Calculated properties

We ran r²SCAN+U on Ba16Cu7ThHfTe7O48 (P4/mmm) and found that its bulk modulus is 123 GPa.
We ran r²SCAN on LaMoO4Cl (lanthanum chloride molybdate) (Pc, monoclinic) and found that its bulk modulus is 71 GPa.
We ran r²SCAN on Mg2Pt6B (Fm-3m, cubic) and found that its bulk modulus is 204 GPa.
When Ca2LaN2 (P-3m1) is calculated with r²SCAN+rVV10, the bulk modulus is 50 GPa.
We ran r²SCAN on Hf2Rh5Ga (Pbam, orthorhombic) and found that its bulk modulus is 222 GPa.
When RbTaW4S10 (Amm2, orthorhombic) is calculated with r²SCAN+rVV10, the bulk modulus is 40 GPa.
When BaIrGa3 (Imma) is calculated with r²SCAN, the bulk modulus is 85 GPa.
When Fe2Ag3B (P21/m, monoclinic) is calculated with r²SCAN, the bulk modulus is 130 GPa.